compound; symmetry; theory; ħω_p (Drude) [eV]
CaGe2PdPt; No. 119; r2SCAN, from the optical spectrum; 5.37
Al2Cu4Pd; No. 12; r2SCAN, from the optical spectrum; 7.27
HgS2Ta; No. 166; r2SCAN+rVV10, from the optical spectrum; 3.99
D023 Cu3Zn; -; r2SCAN, from the optical spectrum; 8.21